First-principles data

Calculations on Ag2CdSiTe4 [I-42m] with HSE06+D3 yield a computed minimum direct band gap of 1.24 eV, a computed fundamental gap including spin–orbit effects of 1.01 eV, a density of 6.01 g/cm³ and a decomposition energy ΔEd (compound minus competing phases) of 18 meV per atom.
Calculations on monoclinic Rb3HgO(PO4) [Cm] with r2SCAN meta-GGA yield a volume of 24.2 Å³ per atom.
With HSE06 hybrid DFT, we obtain for triclinic Bi6TeO12 [P-1] a computed minimum direct band gap of 3.68 eV.
Calculations on tetragonal Al2SnSe [I-42d] with r2SCAN meta-GGA yield a bulk modulus K of 52 GPa.
With r2SCAN meta-GGA, we obtain for tetragonal ZnGa2SnN4 [P-42m] (temperature: 300) a κph ∥ c (300 K, BTE, r2SCAN) of 75.01 W/m-K.
With r2SCANh, we obtain for tetragonal ZnBeSi2N4 [I-4] a magnetization M of 0.00 μB/atom.
With r2SCAN meta-GGA, we obtain for Ba2HfTaO6 [Fm-3m] a bulk modulus K of 183 GPa.
Calculations on cubic IrSn2 [Fm-3m] with r2SCAN meta-GGA yield a magnetization M of 0.00 μB/atom.
With r2SCAN meta-GGA, we obtain for monoclinic Ra4Ba2Hf5TiO18 [C2/m] a density of 9.15 g/cm³, a decomposition energy ΔEd (compound minus competing phases) of 11 meV per atom and a cohesion energy of 6.80 eV per atom.
Calculations on monoclinic Gd2MgSiO6 [P21/c] with r2SCAN meta-GGA yield a computed Eg of 4.74 eV.
Calculations on cubic Ti2FeRu [Fm-3m] with revTPSS yield a density of 7.81 g/cm³ and a DOS(EF) of 0.23 per eV per atom.
With r2SCAN meta-GGA, we obtain for monoclinic Li2Cd3Cl8 [C2/m] a highest principal lattice thermal conductivity (LTC) at 300 K from an r2SCAN phonon BTE calculation of 1.78 W/m-K.
Calculations on tetragonal LiTi4N4 [I4/mmm] with DFT (PBEsol) yield a density of 4.68 g/cm³, a decomposition energy ΔEd (compound minus competing phases) of 50 meV per atom and a DOS(EF) of 0.45 per eV per atom.
Calculations on BaLaSe2 [R-3m] with DFT (PBEsol) yield a magnetization M of 0.00 μB/atom.
Calculations on hexagonal Mg2SnN [P63/mmc] with r2SCAN meta-GGA yield a magnetization M of 0.00 μB/atom.
With r2SCAN meta-GGA, we obtain for Ca2HfTaO6 [P21/c] a maximum local magnetic moment of 0.26 Bohr magnetons, a magnetic polarization J of 0.00 T, a magnitude of the spin polarisation of the Fermi-level density of states of 0.00 % and an energetic preference for ferromagnetism over the lowest-lying alternative ordering of -16 meV per magnetic atom.
With r2SCAN, from the Fermi surface, we obtain for tetragonal Ta2WRe [P4/nmm] an average plasma frequency ωp of 5.57 eV.
With r2SCAN meta-GGA, we obtain for TaB [I41/amd] a computed Eg of 0.00 eV. In experiments on TaB (Cmcm), the band gap is 0 eV (a metal, no gap).
Calculations on orthorhombic CuAsTe2 [Pnma] (temperature: 300) with r2SCAN+rVV10 yield a highest principal lattice thermal conductivity (LTC) at 300 K from an r2SCAN phonon BTE calculation of 1.92 W/m-K, a r2SCAN-BTE orientationally averaged lattice thermal conductivity at 300 K in the isotopically pure limit of 1.27 W/m-K, a proportion of heat-carrying phonon scattering due to four-phonon interactions in an r2SCAN BTE calculation at 300 K of 16.5 % and a Λ50 at 300 K (phonon BTE, r2SCAN) of 11.2 nm.
With r2SCAN meta-GGA, we obtain for monoclinic Pd5Ga2O8 [C2/m] a density of 7.54 g/cm³, a decomposition energy ΔEd (compound minus competing phases) of 57 meV per atom, a cohesion energy of 4.27 eV per atom and a DOS(EF) of 0.10 per eV per atom.
Calculations on the (100) surface of Co8Pt [I4/mmm] with r2SCAN meta-GGA yield a vacuum work function of 4.35 eV.
Calculations on Ag4Ni3O8 [C2/m] with r2SCAN+U+rVV10 yield a magnetization M of 0.00 μB/atom.
Calculations on rhombohedral PbGeTe2 [R3m] with r2SCAN meta-GGA yield an ion-clamped dielectric constant of 29.10.
With r2SCAN meta-GGA, we obtain for rhombohedral Ni3CuAl5 [R3m] a volume of 13.0 Å³ per atom.